First-principles data

Within AM05, GaAl3P3As [Amm2] is found to have a cell volume per atom of 21 Å³ per atom.
SiGe3 [R3m] (-3% biaxial strain in the (0001) plane) was studied in rev-vdW-DF2, where its cell volume per atom equals 22 Å³ per atom.
Within DFT (PBEsol), Al4P3As [R3m] (-1% biaxial strain in the (0001) plane) is found to have a cell volume per atom of 21 Å³ per atom.
Within HSEsol, Cu3VS3Se [R3m] is found to have a cell volume per atom of 20 Å³ per atom.